First-principles data

1. periclase (magnesia), substitutional gallium impurity at the magnesium site, charge 0, spin 1/2, about Oh symmetry, nucleus: Mg with 6 O at 2.10 to 2.11 Å, 2.99 Å from the atom with the most spin, mean of 12 alike: PBEsol on HSE06 geometries (remark: this charge is never the stable one) quadrupole coupling eQVzz/h of ²⁵Mg 1.00 MHz, net spin on the atom (in its Voronoi cell) 0.002 electrons
2. θ-Al2O3 (C2/m), F on O's site next to Mg on Al's site, charge +1, spin 1/2, on the O site with 3 Al at a mean 1.83 Å and the Al site with 6 O at a mean 1.93 Å, about C1 symmetry, nucleus: Mg with 5 O at 1.93 to 2.10 Å and 1 F at 2.13 Å, part of the defect, 2.1 Å from the atom with the most spin: HSE06 (remark: HSE06, which gave the structure, may spread the hole too far) quadrupole coupling eQVzz/h of ²⁵Mg -12.1 MHz, field-gradient asymmetry η 0.75, net spin on the atom (in its Voronoi cell) -0.004 electrons, net s spin on the atom (in its PAW sphere) -0.001 electrons, net p spin on the atom (in its PAW sphere) -0.001 electrons